Calculated properties

r2SCAN meta-GGA predicts that a Zn atom (bonded to 4 O; 3.11 Å from the defect) at an O vacancy holding one H (charge +1; as H on metal; the missing O was bonded to 1 In and 2 Ga; nearest metals Ga at 1.9 Å, Ga at 2.1 Å, In at 2.3 Å, Zn at 2.8 Å and Zn at 3.1 Å) in InGaZnO4 with an amorphous structure (remark: such values missed their lab check; a learned potential made the glass; includes a lasting rearrangement of the glass) has a ⁶⁷Zn quadrupolar coupling constant C_Q of -25.7 MHz and an electric-field-gradient (EFG) asymmetry η of 0.67.